- Zr2GaN (P63/mmc, No. 194), dilute Br impurity: DFT (r2SCAN) heat of solution of bromine on the nitrogen sublattice 2.66 eV, enthalpy of solution of Br substituting for N at the solubility limit 4.62 eV, Br_N defect relaxation volume ΔV_rel 16.7 Å3
- Tl2CdGeTe4 (I-42m, No. 121): HSEsol computed E_g^dir 0.65 eV, computed E_g (with SOC) 0.47 eV, crystal density 7.43 g/cm^3
- BaB4S7 (Pmn21, No. 31): DFT (r2SCAN) modulus of rigidity 54 GPa, Young's modulus 129 GPa
- AcH2I (P-3m1, No. 164), As_I: the study of a defect (r²SCAN+rVV10, against HSE06's band edges) energy of formation of the defect with the Fermi energy at the gap centre, in the growth limit that favours it 3.95 eV
- CsCuZrSe3 (Cmcm), temperature: 300, doping: 20: DFT (r2SCAN) p-type N_v*K* at 300 K and a carrier density of 10²⁰ cm⁻³ 1.9, p-type power factor maximised over carrier concentration at 300 K for a 10 fs scattering time 6.7 μW/(cm K²), peak thermoelectric power factor (PF) for holes along the most favourable axis at 300 K with a constant relaxation time of 10 fs 14.5 μW/(cm K²), p-type PF_best/PF_worst at 300 K and the optimal doping for the best axis 224.0
- EuOs2P2 (I4/mmm): DFT (r2SCAN) modulus of rigidity 60 GPa, Young's modulus 149 GPa
- orthorhombic zinc silicon nitride (Pna21, No. 33): DD-RSH-CAM bandgap calculated with the DD-RSH-CAM functional 5.52 eV
- CsNa5Te3 (Cmcm, No. 63): r²SCAN+rVV10 crystal density 3.49 g/cm^3, formation energy with respect to competing phases 28 meV atom⁻¹, cohesive energy (E_coh) 2.67 eV/atom
- Pd2AuHg (Fm-3m), (111) surface: DFT (r2SCAN) work function Φ 4.6 eV
- ThNi5 (P6/mmm): DFT (r2SCAN) K_0 173 GPa
- MnP-type vanadium arsenide, NSP calculation: r²SCAN+rVV10 atomic volume 15 Å^3/atom
- BiMg8In7Se16S4 (P3m1): HSE06+D3 atomic volume 24 Å^3/atom